Calculations on Zr in the symmetric tilt Σ3(112)/[1-10] GB of fcc Cu (replacing copper 2.0 Å from the grain-boundary plane, one solute atom for every 0.63 nm²) with r2SCAN meta-GGA (remark: this method missed its lab check) yield a segregation energy relative to a substitutional site in bulk Cu (negative = favorable segregation) of 0.02 eV.